{"formula": "BaMgF6", "sg": "C2/m", "xc": "HSE06 hybrid DFT", "computed energy gap [eV]": 3.09}
{"formula": "Ba₃Pd₂Sn₄", "sg": "C2/m", "xc": "r2SCAN meta-GGA", "ħω_p [eV]": 2.91, "rms electron group velocity at EF [×10⁵ m/s]": 4.55, "product of resistivity and mean free path [×10⁻¹⁶ Ω m²]": 30.7, "ωp,min [eV]": 0.98, "maximum Drude plasma frequency [eV]": 3.83, "product of resistivity and electron mean free path along the most favourable axis [×10⁻¹⁶ Ω m²]": 16.8}
{"formula": "LaRuPdSi₂", "sg": "I4̄m2", "xc": "r2SCAN meta-GGA", "mean Bader atomic volume of lanthanum [Å^3]": 20.5, "mean Bader atomic volume of ruthenium [Å^3]": 19.2, "mean Bader atomic volume of palladium [Å^3]": 18.6, "mean Bader atomic volume of silicon [Å^3]": 15.5}
{"formula": "CaMg₁₀Ag₂", "sg": "Fmmm", "xc": "r2SCAN meta-GGA", "distance between the nearest magnesium and silver atoms [Å]": 2.86, "shortest Mg–Mg bond length [Å]": 2.89, "distance between the nearest calcium and magnesium atoms [Å]": 3.51}